First-principles data

According to r²SCAN, a chlorine interstitial defect in 3C-carborundum (F-43m, no. 216) (in the lowest-energy configuration along its migration path) (remark: a rival form or path lies close; not checked against measurements) has a lowest principal value of the elastic dipole (positive if it expands the crystal) (charge +1, Fermi level at the valence band top) of 10.1 eV, a middle principal value of the elastic dipole (positive if it expands the crystal) (charge +1, Fermi level at the valence band top) of 14.0 eV and a highest principal value of the elastic dipole (positive if it expands the crystal) (charge +1, Fermi level at the valence band top) of 52.1 eV.
At the PBE0-D3(BJ)/SMD//B3LYP-D4 level, Si–N bond rupture upon HF attack on the silicon nitride model compound Si(NH2)2F-NHSiH3 in aqueous media (no further explicit waters, etchant at 1 mol/L, associative path) (remark: this method missed its lab check) shows a Gibbs energy of the reactant complex relative to the separated reactants (25 °C) of -15.2 kJ/mol, a Gibbs energy of the first transition state relative to the separated reactants (Si-F forms and H transfer, 25 °C) of 47.7 kJ/mol, a Gibbs energy of the intermediate relative to the separated reactants (adduct, 25 °C) of -38.1 kJ/mol, a Gibbs energy of the second transition state relative to the separated reactants (Si-N breaks, 25 °C) of -36.3 kJ/mol and a Gibbs energy of the product complex relative to the separated reactants (25 °C) of -48.2 kJ/mol.